Q: What does HSE06 give for Mg on B's site in Al7BN8 (Cm) (an ordered alloy)?
A: The nearest-neighbour Mg–N distance, charge state 0 is 2.03 Å, the Δr(Mg) from the lattice site, q = 0 is 0.19 Å, the nearest-neighbour Mg–N distance, charge state -1 is 2.06 Å and the Δr(Mg) from the lattice site, q = -1 is 0.10 Å.